Calculated properties

ordered In₀.₂Sc₀.₂Ga₀.₂Al₀.₄N [No. 8] / r²SCAN / lattice parameter a: 16.93 Å / b lattice parameter: 3.251 Å / cell length c: 4.640 Å / calculated density: 4.775 g/cc / average nearest-neighbor distance: 1.947 Å / conventional unit-cell parameter β: 105.7 deg